Calculated properties

[HSE06 on r2SCAN geometries] amorphous InGaZnO4 of low density (5.53 g/cm³), O atom (bonded to 1 In, 1 Ga and 1 Zn at 1.87 to 2.01 Å), defect-free, quenched sample 4 (remark: such values missed their lab check; a learned potential made the glass): quadrupole coupling C_Q of ¹⁷O = 6.00 MHz